Simulation summary

Ti2PoO6 (Pbcn, #60), gap: HSE06, wavelength: 589, thickness: 500 | r2SCAN with independent particles and HSE06's gap, where absorption reaches 1 per μm (remark: by direct transitions alone, 0.16 eV above the indirect gap) | absorption onset (α = 1 μm⁻¹): 4.06 eV